Simulation summary

a-SiO<sub>2</sub> functionalized with OH at 4.1 groups/nm², C atom (in a molecule with no bond to the surface; bonded to 3 H and N; one of 8 alike) of intact adsorbed Mo(NMe2)4, coverage 0.69 per nm²
functional: r2SCAN+rVV10
remark: one small patch, and a learned potential made the glass; the surface is metastable, as it has a lower form; at best metastable, as a reacted form is lower
shortest bond length C-H: 1.09 Å
longest bond length C-H: 1.10 Å
bond length C-N: 1.47 Å
height above the adsorbate-free surface's top heavy atom: 0.3 Å